We ran r²SCAN on NiGeSe [P2_1/c, #14] and found that its Im ε_inter at ħω = 0.5 eV is 17, its Im ε_inter at ħω = 0.75 eV is 21, its Im ε_inter at ħω = 1 eV is 17, its Im ε_inter at ħω = 1.25 eV is 18, its Im ε_inter at ħω = 1.5 eV is 25 and its Im ε_inter at ħω = 2 eV is 28.

We ran r²SCAN on Ba3Mg4Sn4 [Immm] and found that its Im ε_inter at ħω = 3 eV is 16 and its Im ε_inter at ħω = 5 eV is 4.9.

When CaAgAu4 [F-43m, #216] is calculated with r²SCAN, the Im ε_inter at ħω = 0.5 eV is 52, the Im ε_inter at ħω = 0.75 eV is 30, the Im ε_inter at ħω = 1 eV is 36, the Im ε_inter at ħω = 1.25 eV is 48, the Im ε_inter at ħω = 1.5 eV is 22 and the Im ε_inter at ħω = 2 eV is 11.

When La2NiCuCd4 [Amm2, #38] is calculated with r²SCAN, the Im ε_inter at ħω = 3 eV is 12 and the Im ε_inter at ħω = 5 eV is 5.9.